DFT results

r²SCANh run on RbLiMoO₄ in Cc, monoclinic finished: calculated band gap = 5.99 eV
DFT (r2SCAN) run on La4BiO4Br in C2/c finished: V/N = 22.4 Å³ per atom
hybrid DFT (HSE06) run on Na₂H₂F₃(HF₂) in Amm2, orthorhombic finished: calculated Eg (direct) = 9.13 eV, density ρ = 2.03 g/cm³
DD-r²SCANH run on H₂O in P4₁2₁2, tetragonal finished: calculated band gap = 10.88 eV; vs observed: H2O (ice, P63/mmc): optical gap = 7.4 eV (ultraviolet absorption edge)